DFT results

We ran r2SCAN+rVV10 on Ge on the Sb site (site 1 of 3) in BiSb₃S₆ [P2₁/m, no. 11] (substituted fraction x = 1/12) and found that its substitution energy E_sub is 0.75 eV. When Ti on the Ta site (site 2 of 2) in HfTaNbC₃ [P4mm, no. 99] (substituted fraction x = 1/8) is calculated with r²SCAN, the substitution energy E_sub is -0.81 eV. We ran HSE06 on Nb on the Ta site in MgTaNi₂ [P4/mmm, no. 123] (substituted fraction x = 1/8) (remark: doubtful: it includes the strain energy of another functional's geometry) and found that its substitution energy E_sub is 0.26 eV. We ran r²SCAN on W on the Cd site in cadmium diarsenide (CdAs₂) [I4₁22, no. 98] (substituted fraction x = 1/8) and found that its substitution energy E_sub is 3.75 eV. When Bi on the Ta site in TiTaMoRu [F-43m, no. 216] (substituted fraction x = 1/8) is calculated with PBEsol, the substitution energy E_sub is 2.18 eV. When Se substituting for N in MoN2 [P-6m2] (1 in 36) is calculated with r²SCAN, the substitution energy E_sub is 5.13 eV. When Pb on the Bi site in UBi₂O₆ [P-3m1, no. 164] (substituted fraction x = 1/8) is calculated with HSE06 (remark: doubtful: it includes the strain energy of another functional's geometry), the substitution energy E_sub is 1.30 eV. We ran PBEsol on Cd on the In site in NaAgIn₂Te₄ [I-42m, no. 121] (substituted fraction x = 1/8) and found that its substitution energy E_sub is 0.46 eV.